{"compound": "Fe3Co5", "space_group": "P4/mmm", "method": "DFT-r2SCAN", "magnetic moment [μB/atom]": 2.3}
{"compound": "ordered Sb2Se0.75S2.25", "space_group": "P-1", "method": "DD-RSH-CAM with spin-orbit coupling", "computed band gap [eV]": 1.6}
{"compound": "SrPd3In2(10-10) surface", "space_group": "P6/mmm", "method": "DFT-r2SCAN", "surface energy [J/m2]": 1.1}
{"compound": "Pb3O4", "space_group": "Pbam", "method": "a calculation of effective masses (r²SCAN on HSE06's structure, without spin-orbit coupling)", "holes' distance to the next band at their edge [eV]": 0.86}
{"compound": "TmFe6Sn6(10-11) surface", "space_group": "P6/mmm", "method": "DFT-r2SCAN", "work function [eV]": 4.4}
{"compound": "ordered Mg0.25Cd0.5Zn0.25Se", "space_group": "I-4", "system": "indium at the magnesium position (In(Mg))", "method": "the study of a defect (r²SCAN+rVV10, against HSE06's band edges)", "defect's formation energy in mid-gap, under the growth that favours it [eV]": -0.35, "defect's formation energy in mid-gap on its cheapest site, under the growth that favours it [eV]": -0.35}
{"compound": "UMnZn2", "space_group": "P21/m", "method": "DFT-r2SCAN", "bulk modulus [GPa]": 97}
{"compound": "RaAg2GeS4(100) surface", "space_group": "I-42m", "method": "DFT-r2SCAN", "remark": "perhaps lowered by a distortion", "surface energy [J/m2]": 0.3}